Within PBEsol ΔSCF on r²SCAN+rVV10 geometries, a surface Hf atom (bonded to 3 O and 4 F, and to N of the adsorbate; 2.6 Å below the adsorbate-free surface's top heavy atom) beside intact adsorbed Hf(NMe2)4 on amorphous HfO2 bearing 6.7 fluorine atoms per square nanometer (at a coverage of 0.84/nm²) (remark: its lab check passed, but had no case like this; one small patch, and a learned potential made the glass; the surface is metastable, as it has a lower form; its calibration, in a metal, may not carry over; less sure for a transition metal in a compound) is found to have a Hf 4f7/2 BE (vs. E_vac of the adsorbate-free surface, one-point calibration to experiment) of 22.10 eV. Within r²SCAN ΔSCF on r²SCAN+rVV10 geometries, a Hf atom (in C12H28HfO4; bonded to 4 O, and to O of the surface) of reacted Hf(OiPr)4 (split into C9H21HfO3 (on O) and C3H7O (on Si)) on amorphous SiO2 with 4.1 OH per nm² (coverage 0.34 per nm²) (remark: its lab check passed, but had no case like this; one small patch, and a learned potential made the glass; the surface is metastable, as it has a lower form; its calibration, in a metal, may not carry over; other products may be lower; less sure for a transition metal in a compound) is found to have a Hf 4f7/2 BE (vs. E_vac of the adsorbate-free surface, one-point calibration to experiment) of 21.29 eV.